First-principles data

| Crystal | Symmetry | Method | Density of states N(E) averaged over approximately EF ± 0.2 eV [states/eV per atom] |
|---|---|---|---|
| cubic WPbO3 | Pm-3m | HSE | 0.342 |
| tetragonal Sn2GaCuBa | I4mm | optB86b-vdW | 0.338 |